{"compound": "reaction RhCp(CO)2* + O* → Rh(CO)2* + cyclo[CH(O)CHCHCHCH]* on Rh(111)", "method": "RPBE//rev-vdW-DF2", "remark": "only an estimate, as no saddle converged", "ΔE‡ from the separately adsorbed reactants [eV]": 2.50}
{"compound": "monoclinic Ni3Te2", "space_group": "P2_1/m", "system": "r²SCAN geometry, b < a < c setting", "method": "PBEsol + Boltzmann transport with a constant relaxation time", "remark": "the same calculation in r2SCAN missed its lab check on Hall coefficients for a constant mean free path; a component's sign depends on the scattering that is assumed", "directional mean of the ordinary Hall coefficient for ω_cτ ≪ 1 at 295 K (R_H < 0 for electrons) [×10⁻¹⁰ m³/C]": 1.90}
{"compound": "LaRh2P2", "space_group": "P4/nmm", "system": "r2SCAN structure", "method": "LAK + Boltzmann transport with a constant mean free path", "remark": "not checked against measurements", "transverse ordinary magnetoresistance Δρ/ρ_0 (three-axis mean, B × mean free path = 100 T·nm) [%]": 1.4, "transverse ordinary magnetoresistance Δρ/ρ_0 (three-axis mean, B × mean free path = 1000 T·nm) [%]": 39, "longitudinal orbital magnetoresistance Δρ/ρ at Bℓ = 100 T nm, averaged over three axes [%]": 0.83, "longitudinal orbital magnetoresistance Δρ/ρ at Bℓ = 1000 T nm, averaged over three axes [%]": 14}
{"compound": "electron-impact ion-pair formation from gas-phase GaH2Br giving GaHBr⁺ and H⁻", "method": "ωB97M-V//ωB97X-D3(BJ)", "remark": "not checked against measurements", "thermochemical reaction threshold ΔE(0 K) [eV]": 9.89}